Q: What does r2SCAN give for the (100) ZnPb2O3 surface (Cmc2_1)?
A: The surface energy is 0.06 J/m^2.

Q: What does r2SCAN give for BeTi3B5 (Pmma)?
A: The bulk modulus B0 is 234 GPa.

Q: What does r2SCAN give for Al3Sm2O6N (P-42_1m) (remark: 4f moments left out)?
A: The magnetization M is 0.00 μB/atom.

Task: estimate the r2SCAN result for Al2SiAs2Se2 (P-42m).
Answer: high-frequency dielectric constant ε∞ (r2SCAN) 8.36

Q: What does r2SCAN give for SrS2O6 (R-3m)?
A: The mean atomic volume is 13.8 Å3/atom.

Task: estimate the r2SCAN result for ordered Sn0.5Ge0.5Te (P6_3mc).
Answer: mean atomic volume 32.7 Å3/atom

Task: estimate the r2SCAN+rVV10 result for the (10-1) In3AsSe3 surface (Cm).
Answer: surface energy 0.60 J/m^2

Q: What does r2SCAN give for NbV2O7 (Pa-3)?
A: The ρ is 3.05 g/cc, the energy relative to competing phases is 34 meV/atom, the crystal binding energy relative to isolated atoms is 6.23 eV atom⁻¹ and the density of states at the Fermi level is 0.36 per eV per atom.